Simulation summary

* reaction Ru(hfac)* → Ru* + hfac* on Ru(0001), hfac: hexafluoroacetylacetonate: rev-vdW-DF2 (remark: this method puts whole depositions too far uphill) reaction energy (each species adsorbed separately) -0.15 eV
* reaction Mo(C6H6)* + O* → Mo* + cyclo[CH(O)CHCHCHCHCH]* on Mo(111): rev-vdW-DF2 (remark: this method puts whole depositions too far uphill) reaction energy (each species adsorbed separately) 1.60 eV